DFT results

Compound, Case, Theory, (2+/1+) CTL above the VBM [eV], (2+/1+) CTL below the CBM [eV]
β-silicon carbide, "Au_Si, net spin 1 μB at charge +2 and 2 μB at charge +1", HSE06, 0.09, 2.13